Computed values

According to r²SCAN+D3(BJ), tetragonal Ba2HfTaO6 [P4/mmm] has a density of states within about 0.2 eV of the Fermi level of 0.238 states/eV per atom.